{"compound": "HfGeSi4N8", "space_group": "P1", "method": "B3LYP", "remark": "doubtful: it includes the strain energy of another functional's geometry", "excess enthalpy over a mechanical mixture of Cc GeSi2N4 and Cc HfSi2N4 [meV/atom]": 59.93}